crystal & functional & remark & thermochemical threshold at 0 K [eV] \\
\hline
dissociative (e,2e) reaction of gas-phase AlCl3(AsH3) leading to neutral AlCl2(AsH3) and the Cl⁺ ion & PBE0-D3(BJ)//ωB97X-D3(BJ) & not checked against measurements & 18.01 \\